Computed values

formula	space group	theory	result
RaSiO2(OH)2	P21/c	r2SCAN meta-GGA	mean Bader basin volume (Ra) 28.1 Å³; mean Bader basin volume (H) 2.0 Å³; mean Bader basin volume (Si) 2.9 Å³; mean Bader basin volume (O) 17.2 Å³
C16H13FN2O6	P2_1, no. 4	r2SCAN+rVV10	mean Bader basin volume (C) 8.6 Å³; mean Bader basin volume (H) 5.7 Å³; mean Bader basin volume (O) 16.0 Å³; mean Bader basin volume (N) 12.0 Å³; mean Bader basin volume (F) 15.3 Å³
PdSrIO6	C2, no. 5	r2SCAN meta-GGA	mean Bader basin volume (Sr) 17.8 Å³; mean Bader basin volume (Pd) 13.1 Å³; mean Bader basin volume (I) 8.6 Å³; mean Bader basin volume (O) 14.9 Å³
Rb2GaTe3O12	R-3m	r2SCAN meta-GGA	mean Bader basin volume (Rb) 27.1 Å³; mean Bader basin volume (Ga) 6.8 Å³; mean Bader basin volume (Te) 8.4 Å³; mean Bader basin volume (O) 14.3 Å³
Ag3Ga	Imm2	r2SCAN meta-GGA	mean Bader basin volume (Ag) 17.4 Å³; mean Bader basin volume (Ga) 15.5 Å³
C8H12N2NiO4S2	P2_1, no. 4	r2SCAN+rVV10	mean Bader basin volume (N) 9.8 Å³; mean Bader basin volume (H) 6.0 Å³; mean Bader basin volume (Ni) 9.0 Å³; mean Bader basin volume (C) 7.2 Å³; mean Bader basin volume (O) 16.0 Å³; mean Bader basin volume (S) 26.4 Å³
palladium platinum antimonide Pd3Pt4Sb	I4/mmm, no. 139	r2SCAN meta-GGA	mean Bader basin volume (Pd) 14.4 Å³; mean Bader basin volume (Pt) 16.9 Å³; mean Bader basin volume (Sb) 14.9 Å³
thallium manganese zirconium selenide Tl3Mn2ZrSe6	C2/m, no. 12	r2SCAN+rVV10	mean Bader basin volume (Tl) 28.0 Å³; mean Bader basin volume (Mn) 12.2 Å³; mean Bader basin volume (Zr) 13.7 Å³; mean Bader basin volume (Se) 29.1 Å³